Q: What does r2SCAN give for monoclinic In3NAsSb (#8) (Cm-type order, 56% pairs of dissimilar atoms)?
A: The energy relative to the Cm order with 33% unlike pairs is -45.60 meV/atom.